HSE06 gives B on Al's site next to interstitial H in wurtzite AlN [P63mc] (charge 0, spin 1/2, about Cs symmetry, nucleus: B with 3 N at 1.60 Å and 2 Al at 2.45 to 2.46 Å, part of the defect and with the most spin) (remark: this charge is never the stable one; in a test radical the isotropic part was over 25% off the all-electron value) a principal ¹¹B hyperfine coupling constant of smallest magnitude of 85.7 MHz, an intermediate-magnitude principal value of A(¹¹B) of 85.8 MHz, a largest-magnitude principal value of the ¹¹B hyperfine tensor of 193 MHz and a core-polarization correction to the ¹¹B Fermi-contact hyperfine coupling of -48.8 MHz. HSE06 gives the B_N–V_N complex in h-BN (at the measured lattice, charge 0, spin 1/2, about Cs symmetry, nucleus: B with 2 N at 1.44 to 1.47 Å and 1 B at 1.63 Å, 1.63 Å from the atom with the most spin) (remark: in a test radical the isotropic part was over 25% off the all-electron value) a principal ¹¹B hyperfine coupling constant of smallest magnitude of -6.11 MHz, an intermediate-magnitude principal value of A(¹¹B) of -14.6 MHz, a largest-magnitude principal value of the ¹¹B hyperfine tensor of -16.6 MHz and a core-polarization correction to the ¹¹B Fermi-contact hyperfine coupling of -3.32 MHz.